1. Si(001) covered by HfSi2, with interfacial Mg: r2SCAN meta-GGA interface energy 1.20 J/m2
2. Si(001) covered by CoSn2: r2SCAN meta-GGA interface energy 0.76 J/m2
3. SiGe(110) covered by ScCu: r2SCAN meta-GGA interface energy -0.99 J/m2
4. Nb3Ga on 4H-SiC(0001): r2SCAN meta-GGA interface energy 1.43 J/m2